Calculated properties

When a sheet of 4H-CdI2 (space group P63mc) (3 layers) is calculated with SevenNet-0+D3(BJ) (machine-learned potential), the cleavage energy is 0.22 J/m2.